crystal	symmetry	case	functional	remark	surface energy [J/m²]
rhombohedral C₄Hf₂MoNb	R3m, no. 160	(112̄0) facet, slab thickness = 8.0 Å	MACE-MPA-0 (machine-learned potential)	-	2.68
monoclinic MgPb₄S₄Se	C2/m, no. 12	(010) facet, slab thickness = 8.2 Å	hybrid DFT (HSE06)	-	0.24
cubic CrF₆Na	Fm3̄m, no. 225	(001) facet, slab thickness = 8.1 Å	PBEsol+SOC	doubtful: it includes the strain energy of another functional's geometry	0.08
monoclinic Ag₂Au₃In₂	C2/m, no. 12	(100) facet, slab thickness = 5.9 Å	DFT-PBEsol	-	0.79